Computed values

formula, system, method, remark, result
O on C's site with added H near the SiO2/4H-SiC(11-20) interface, "2.5 Å from interface 1, 4H-SiC side", HSE06 hybrid DFT, one site in one model, M_tot (spin) for charge state -1 0.00 μB
Si-site vacancy close to the SiO2/Si0.75Ge0.25(001) interface with relaxed Si0.75Ge0.25, "7.9 Å from interface 1 on the Si0.75Ge0.25 side, at a site with 1 Ge and 3 Si nearest neighbours", HSE06 hybrid DFT, one site in one model, "M_tot (spin) for charge state +1 1 μB; min. Si-Ge distance across vacancy (charge state +1) 3.23 angstrom; peak single-atom spin from Hirshfeld population analysis, on Si, in the +1 charge state 0.46 μB"
interstitial-type F defect near the boundary of non-crystalline Al2O3 on non-crystalline InGaZn4O7, "within the a-InGaZn4O7 film, 7.0 Å away from interface no. 1, (1 In, 1 Zn)-coordinated at net charge +1, (1 In, 1 Zn)-coordinated at net charge -1", HSE06 hybrid DFT, one site in one model, "M_tot (spin) for charge state -1 0.00 μB; d(F–Zn), shortest bond of the F atom, q = -1 2.026 angstrom; q_IAO(F), charge state -1 -0.66 e"
O vacancy with 2 N in place of 2 O beside it near the interface of amorphous SiO2 on amorphous InGaZnO4, "0.8 Å deep in a-InGaZnO4, measured from interface 1", HSE06 hybrid DFT, one site in one model; involves a charge at which two N have bonded as N2 or its anion, M_tot (spin) for charge state +6 0.00 μB
interstitial O near the interface of SiO2 on Si(110), "3.2 Å into the amorphous SiO2 from interface 1, bonded to 2 Si at charge 0, bonded to 1 H + 1 Si at charge -2", HSE06 hybrid DFT, one site in one model; its rebonding leaves an atom further out short of a bond; the defect moves or rebonds away from this site, "M_tot (spin) for charge state -2 0.00 μB; d(O–H), shortest bond of the O atom, q = -2 1.046 angstrom; q_IAO(O), charge state -2 -0.89 e"
interstitial O near the interface of amorphous ZrO2 on amorphous Al2O3, "5.5 Å into the amorphous Al2O3 from interface 1, bonded to 2 Al + 1 O at charge 0, bonded to 4 Al at charge -2", HSE06 hybrid DFT, one site in one model, "M_tot (spin) for charge state -2 0.00 μB; d(O–Al), shortest bond of the O atom, q = -2 1.757 angstrom; q_IAO(O), charge state -2 -0.90 e"
(V_O + N) near the interface of monolayer MoS2 with an overlying amorphous Al2O3 film, "1.5 Å deep in a-Al2O3, measured from interface 1", HSE06+D3(BJ), one site in one model; its depth differs with its charge, "M_tot (spin) for charge state +1 0.00 μB; d(N–S), shortest bond of the N atom, q = +1 1.524 angstrom; q_IAO(N), charge state +1 -0.99 e"
interstitial-type H defect near the boundary of non-crystalline HfO2 on non-crystalline Al2O3, "1.0 Å deep in the amorphous Al2O3 measured from interface #1, number of bonds: 1 to O for charge +1 e, 1 to Al and 1 to Hf for charge -1 e", HSE06 hybrid DFT, one site in one model, "M_tot (spin) for charge state -1 0.00 μB; d(H–Al), shortest bond of the H atom, q = -1 1.868 angstrom; q_IAO(H), charge state -1 -0.28 e"
interstitial oxygen near the interface of SiO2 on Si3N4, "d = 5.8 Å into a-SiO2 (interface 1), coordination 1 O + 1 Si for charge 0 and 2 Si for charge -2", HSE06 hybrid DFT, one site in one model; the defect moves or rebonds away from this site; its depth differs with its charge, "M_tot (spin) for charge state -2 0.00 μB; d(O–Si), shortest bond of the O atom, q = -2 1.581 angstrom; q_IAO(O), charge state -2 -0.92 e"
an Al vacancy near the interface of Al2O3 on Al0.25Ga0.75N(0001), "0.8 Å into the Al0.25Ga0.75N from interface 1, the Ga face, (0001), of Al0.25Ga0.75N against Al2O3, at a site bonded to 3 N + 1 O", HSE06 hybrid DFT, one site in one model, "M_tot (spin) for charge state +2 1 μB; shortest N–N internuclear distance across the vacancy with defect charge q = +2 1.18 angstrom; peak single-atom spin from Hirshfeld population analysis, on N, in the +2 charge state 0.59 μB"
an O vacancy near the interface of orthorhombic HfO2(100) on amorphous SiO2, "3.0 Å into the orthorhombic HfO2 from interface 1, at a site bonded to 4 Hf", HSE06 hybrid DFT, one site in one model, M_tot (spin) for charge state +2 0.00 μB; shortest Hf–Hf internuclear distance across the vacancy with defect charge q = +2 3.64 angstrom
free-standing graphene with a trivacancy, 69-atom sheet supercell, r2SCAN+rVV10, -, total spin moment M_s 1 μB; radius of the widest straight channel through the sheet (to the nuclei) 1.90 Å; out-of-plane buckling 0.00 Å; largest displacement of an atom as the defect relaxes 0.47 Å